{"formula": "adsorbed layer of CH₃O on Al-terminated NiAl(100)", "case": "1.0 nm² surface supercell", "xc": "rev-vdW-DF2", "remark": "the surface itself rearranges; at best metastable in rev-vdW-DF2; may be far too high, as forms that rebuild the surface were set aside", "Φ(θ = 13.1 nm⁻²) [eV]": 2.49, "mean net charge per adsorbate from Bader analysis, coverage 13.1 per nm² [e]": -0.90}
{"formula": "Cu₂Al₃", "sg": "P-3m1", "case": "suspended (0001)-oriented film, 0.5 nm in thickness,, 5 atomic layers thick, Al surface and Cu subsurface layers on each side, 0.95 Å apart before relaxation", "xc": "RPBE on rescaled r²SCAN geometries", "remark": "this method missed its lab check on elements' work functions", "WF [eV]": 4.27}